DFT results

r²SCAN+SOC run on InAu2Zr3 in #123, point defect Hf_Zr (next to 4 Au, 4 In and 4 Zr), 1 in 12 (remark: doubtful: it includes the strain energy of another functional's geometry) finished: substitution energy E_sub = 0.26 eV
MVS run on NbMoCr4 in F-43m finished: density of electronic states g(E) within roughly 0.4 eV on either side of the Fermi level = 1.275 states/eV per atom
PBEsol run on SnPbPo2 in #166 (remark: without LO-TO splitting) finished: maximum zone-center phonon frequency (no LO-TO splitting) = 102 cm^-1
PBEsol run on In4NP2As in #1, point defect Pb_In (site 3 of 4), 1 in 16 finished: substitution energy E_sub = 0.82 eV